{"compound": "SSeSnZn", "space_group": "P4/mmm, #123", "method": "PET-MAD-S 1.6 (machine-learned potential)", "elastic stiffness constant C44 [GPa]": 20.94, "Poisson's ratio (Voigt–Reuss–Hill average)": 0.300, "polycrystalline longitudinal elastic wave velocity vl [km s⁻¹]": 4.272, "transverse acoustic velocity vT in polycrystalline form [km s⁻¹]": 2.282, "ΘD (elastic) [K]": 272.0}
{"compound": "andalusite (Al2O5Si)", "experiment": "band gap = 9.2 eV (andalusite, 300 K, normal-incidence specular reflectance)", "method": "GLLB-SC", "calculated smallest direct gap [eV]": 8.890}